First-principles data

When Nb5GaSb2 (space group I4/mcm) is calculated with DFT-r2SCAN, the calculated Eg is 0.00 eV.

Experimentally, MgAl2O4 (spinel, Fd-3m) has a shear modulus of 108 GPa (single crystal, 298 K, Hill average from single-crystal elastic constants) and a Young's modulus of 275 GPa. We ran DFT-r2SCAN on MgAl2O4 (space group Cmcm) and found that its shear modulus of elasticity is 134 GPa and its E-modulus is 334 GPa.